According to rev-vdW-DF2, the reaction Ru(tmm)(CO)3* + O* → Ru(CO)3* + CH2C(CH2)CH2O* on Ru(0001) (tmm: trimethylenemethane) (remark: DFT didn't follow the whole path) has a transition-state Ru–C bond length for the bond being broken of 2.96 Å, a r(C···O) of the newly forming bond in the transition structure of 1.95 Å, a transition-state imaginary-mode wavenumber with immobile slab atoms, sign dropped of 486 cm⁻¹, a net Bader charge on the adsorbate in the activated complex of -1.84 e and a zero-point energy contribution to the forward activation barrier of -0.06 eV.
According to HSE06 on r2SCAN geometries, an O atom (bonded to 1 In and 2 Ga at 1.89 to 2.12 Å) in non-crystalline In–Ga–Zn oxide with [In]:[Ga]:[Zn] = 3:2:1 (sample 2, generated by quenching, no defect introduced) (remark: such values missed their lab check; a learned potential made the glass) has a ¹⁷O quadrupole coupling C_Q (eQV_zz/h) of 3.61 MHz.
At the r2SCAN-D4//ωB97X-D3(BJ) level, the gas-phase ion-pair formation e⁻ + Mo(NtBu)2(NMe2) → Mo(NtBu)(NMe2)⁻ + NtBu⁺ (rearranged) + e⁻ (remark: not checked against measurements) shows a thermochemical threshold at 0 K of 10.15 eV.
According to rev-vdW-DF2, the surface reaction Hacac(ads) → acac(ads) + H(ads) on Mo(111) (Hacac: acetylacetone (enol), acac: acetylacetonate) (remark: this method missed its lab check) has an activation barrier relative to the adsorbed reactant of 0.49 eV and an energy of the activated complex relative to the reactant in the gas phase of -2.00 eV.
At the HSE06-D3(BJ)//r2SCAN+rVV10 level, the etch step (*Si)(*SiH)SiF2 + HF(g) + NH3(g) → (*SiH)SiF3 + *SiH + NH3(g) (HF breaking the Si-Si back bond, with NH3 as the proton's relay; once the site has reacted with 1 HF) on (110)-oriented silicon in which every top surface atom carries one H atom (1.25 nm² surface cell) (remark: its k-points omit Γ, so the gap may be too wide) shows a calculated HOMO–LUMO gap of the thin slab before the step, including surface states of 2.49 eV, a HOMO level of the slab before the etch step (E_vac = 0) of -5.75 eV, a pre-reaction lowest unoccupied energy level of the slab with respect to vacuum of -3.26 eV, a calculated band gap E_g of the thin slab after reaction (surface states included, any gas-phase product removed) of 2.55 eV, a position of the slab's highest occupied electronic level after the step and loss of any gaseous product (vacuum level set to zero) of -6.03 eV and a vacuum-aligned lowest unoccupied level of the product slab, free of gaseous products of -3.48 eV.
At the HSE06 (partly with r2SCAN force constants) + T-matrix and Boltzmann transport level, substitutional Ru on the Ga site in ZB GaAs (q = +1, n_def = 1 × 10²⁰ cm⁻³, no scattering by free carriers) (remark: the same calculation in r2SCAN missed its lab check on dopants that give free carriers; the defect's scattering is probably a little low; from a small supercell, whose images affect the defect strongly) shows a relative decrease in lattice thermal conductivity κ_L at 300 K of 17 % and an excess thermal resistivity at 300 K of 4.5 m K/kW.
At the HSE level, polar orthorhombic (Pca21) HfO2 with Al on 6.25% of the cation sites and Nb on 6.25% of the cation sites (stress-free, one quasi-random Hf28Al2Nb2O64 cell, single domain, axis 1 the long one and 3 along the polarization as counted from fluorite) (remark: not checked against measurements) shows an elastic constant C44 of 91 GPa, an elastic constant C55 of 68 GPa and an elastic constant C66 of 115 GPa.
According to HSE, missing O atom with H added, near the boundary of amorphous Al₂O₃ on amorphous InGaZn₄O₇ (in the amorphous Al₂O₃, 0.1 Å away from interface 1) (remark: one site in one model) has a M_tot (spin) for charge state +1 of 0.00 Bohr magnetons, a shortest bond distance from the H atom, to a neighbouring Zn, charge state +1 of 1.765 Å and an IAO-based partial atomic charge on H at total charge +1 of -0.40 e.
According to a collision-limit estimate on CCSD(T)//PBE0-D3(BJ), the gas-phase reaction ZrCp2(OEt)2 → ZrCp2(OEt) + OEt (remark: not checked against measurements) has a log10(k∞,max/s⁻¹) at 200 °C of -23.3, a log10(k∞,max/s⁻¹) at 300 °C of -15.6 and a log10(k∞,max/s⁻¹) at 400 °C of -10.1.
At the ωB97M(2) with measured sublimation enthalpies and rev-vdW-DF2's formation energy of the solid level, the reaction RuCp2(g) + 2.024 Al(CH3)3(g) → RuAl(s) + 1.024 Al(CH3)2Cp(g) + 4/3 CpH(g) + 47/21 CH4(g) (remark: the same calculation in ωB97M-V missed its lab check) shows an enthalpy change of the reaction at 298 K of -1.06 eV.
At the ωB97M-V//ωB97X-D3(BJ) level, the gas-phase dissociation InH2Me⁻ → InH2 + CH3⁻ (remark: not checked against measurements) shows a dissociation energy at 0 K of 3.08 eV.
According to ωB97M-V//ωB97X-D3(BJ), gaseous WO(OH)⁺ (triplet, cation of: hydroxooxotungsten) (remark: the singlet is spin-contaminated, so the true gap is probably about twice this) has a triplet-to-singlet electronic energy change of 0.19 eV.
At the optB88-vdW//rev-vdW-DF2 level, the reaction Cu(hfac)(vtms)(g) + 3 Al(CH3)3(g) → CuAl2(s) + Al(hfac)(CH3)2(g) + vtms(g) + 7/3 CH3CCH(g) + 35/6 H2(g) (hfac: hexafluoroacetylacetonate, vtms: vinyltrimethylsilane, SiC5H12) (remark: this method missed its lab check, putting depositions too far uphill) shows a ΔE_elec of reaction of 4.35 eV, a free energy of reaction, ΔG_r, at 200 °C and a partial pressure of 1 bar for each gas of 0.21 eV, a free energy of reaction, ΔG_r, at 300 °C and a partial pressure of 1 bar for each gas of -0.45 eV and a free energy of reaction, ΔG_r, at 400 °C and a partial pressure of 1 bar for each gas of -1.12 eV.
According to HSE, substitutional Rh in α-Ge (remark: an unsure finite-size correction; spin-orbit coupling matters here, and is left out; less sure for a partly filled d or f shell; a charge may not be stable; this method missed its lab check) has a (+1/0) level relative to the valence band maximum of 0.09 eV and a (+1/0) level's depth below the conduction band minimum of 0.67 eV.
At the RPBE//rev-vdW-DF2 level, a (20-21)-oriented surface of Pd₂Si (space group P-62m) (outer planes as cut: Si/Pd/Pd/Pd at depths of 0.0/0.1/0.7/1.4 Å) (remark: not checked against measurements; the surface reconstructs far from this termination) shows a surface energy per unit area (at mid-range chemical potentials) of 1.26 J m-2.
At the CCSD(T)//ωB97X-D3(BJ) level, the OsF₃ + F⁻ channel of DEA to gaseous OsF₄ (remark: not checked against measurements; a ground state's spin is unsure) shows a thermochemical threshold at 0 K of 0.97 eV.
According to r2SCAN+rVV10, the reaction [C6H6N]* + Mo(C6H6)2 → [C6H6N]Mo(C6H6)* + C6H6 at a full inhibitor layer of aniline (bound by aniline → C6H6N* + ½ H2; 4.5 per nm²) on bare TiN(100) (1.78 nm² cell) (remark: not checked against measurements; a structure isn't fully relaxed; from a constrained structure, not a true saddle) has an E_TS relative to the separated reactants of 5.17 eV and an energy barrier with respect to the adsorbed state of 5.77 eV.
According to ωB97M-V/C-PCM//B3LYP-D4 with no outer waters and a literature proton hydration energy, the reaction [Ru(NH₃)₅(H₂O)]²⁺ ⇌ [Ru(NH₃)₅(OH)]⁺ + H⁺ in aqueous solution (remark: the same calculation in ωB97M-V/SMD missed its lab check) has a pK_a at 25 °C of 15.4.
At the transition-state theory on r2SCAN+rVV10 level, the reaction C2H5O* → C2H4O + H* at a full inhibitor layer of ethanol (bound by EtOH + OH* → C2H5O* + H2O; 3.4 per nm²) on model native oxide of W: a-WO₃, 4.1 OH nm⁻² (1.46 nm² supercell) (remark: this method missed its lab check on layers' densities and losses; may be too low, as electrons probably enter the slab's coarsely sampled conduction band; one patch of a glass that a learned potential made; with estimated vibrations) shows a log10(A/s⁻¹) for the forward reaction at 250 °C of 12.9 and a base-10 logarithm of the forward rate constant in s⁻¹ at 250 °C of -7.2.
At the ωB97M-V//ωB97X-D3(BJ) level, gas-phase fragmentation of the InBrI⁻ anion to InBr⁻ and atomic iodine (remark: not checked against measurements) shows a dissociation energy at 0 K of 3.59 eV.
According to r²SCAN, an O atom (bonded to 2 In and 2 Zn; 3.05 Å from the defect) at an O vacancy (charge 0; the missing O was bonded to 2 In and 1 Ga; nearest metals In at 1.5 Å, Ga at 1.7 Å, In at 2.5 Å, Zn at 3.2 Å and In at 3.5 Å) in low-density amorphous structure of InGaZnO₄ at 5.53 grams per cubic centimetre (remark: not checked against measurements; a learned potential made the glass; with the core hole its sign may differ) has an initial-state contribution to the O 1s binding energy shift from the average over O atoms in the defect-free film of -0.39 eV and an O 1s binding energy shift without final-state effects, relative to the same atom in the absence of the defect of -0.03 eV.
At the ωB97M-V/C-PCM//B3LYP-D4 level, HF₂⁻ attack on a SiF₃-OSiF₃ cluster representing SiO₂ with Si–O bond rupture in aqueous medium (plus 3 explicit H2O, etchant conc. 1 M, proceeding associatively) (remark: this method missed its lab check) shows a relative Gibbs energy of the pre-reactive complex (25 °C, separated reactants as zero) of 17.0 kJ mol⁻¹, a relative free energy ΔG of the adduct IM1 at 25 °C (separated reactants taken as zero) of -21.6 kJ mol⁻¹, a TS2 free energy at 25 °C referenced to infinitely separated reactants (Si-F bond forming, 4 H transfers) of 2.6 kJ mol⁻¹, a ΔG(separated reactants → adduct Int2) at 25 °C of -47.0 kJ mol⁻¹, a free energy of the third transition state (Si-O bond breaking) with respect to the isolated reactants at 25 °C of -26.4 kJ mol⁻¹ and a ΔG(separated reactants → adduct IM3) at 25 °C of -38.1 kJ mol⁻¹.
According to rev-vdW-DF2//r2SCAN+rVV10, H2O adsorbed on a full inhibitor layer of (dimethylamino)trimethylsilane (bound by SiMe3(NMe2) + H* → SiC3H9* + C2H7N; 2.8 per nm²) on amorphous SiO2 with 4.1 OH per nm² (1.45 nm² cell) (remark: r2SCAN+rVV10 missed its lab check on layers' densities and losses; one patch of a glass that a learned potential made; the slab has a lower form) has a molecular adsorption energy, E(surface + molecule) − E(surface) − E(molecule) of -0.48 eV.
At the r2SCAN+rVV10//rev-vdW-DF2 level, a (1 0 1)-oriented surface of Al₃Ta (space group I4/mmm) (outer planes as cut: Al/Al/Al/Ta at depths of 0.0/0.9/1.8/2.6 Å, axes: 3.8 × 3.8 × 8.6 Å) (remark: not checked against measurements) shows a work function Φ of 4.76 eV. Measurements on Al3Ta (phase not stated) find a work function of 3 eV (1500 K, approximate).